{"formula": "cubic CdTe (cadmium(II) telluride)", "sg": "F-43m, No. 216", "case": "under uniaxial compression along [111], all other stress components relaxed", "xc": "r2SCAN meta-GGA", "remark": "past the first instability in r2SCAN", "distance between the Cd-Te neighbours that the load stretches most (at 26% compressive strain) [Å]": 2.881, "distance between the Cd-Te neighbours that the load stretches most (at 28% compressive strain) [Å]": 2.897, "distance between the Cd-Te neighbours that the load stretches most (at 30% compressive strain) [Å]": 2.917}